Calculated properties

NdClF2 (Cmcm) by r2SCAN shifted to the HSE06 gap => long-wavelength refractive index 1.73, ion-clamped dielectric constant 2.98, refractive index at 589 nm 1.75, static electronic birefringence 0.095, refractive-index anisotropy at 589 nm 0.104, Abbe coefficient 54
TiVO4 (Pm) by r2SCAN+U shifted to the HSE06 gap => long-wavelength refractive index 2.30, ion-clamped dielectric constant 5.28, refractive index at 589 nm 2.42, static electronic birefringence 0.180, refractive-index anisotropy at 589 nm 0.213, photon energy at which the direct absorption coefficient reaches 1 μm⁻¹ 2.81 eV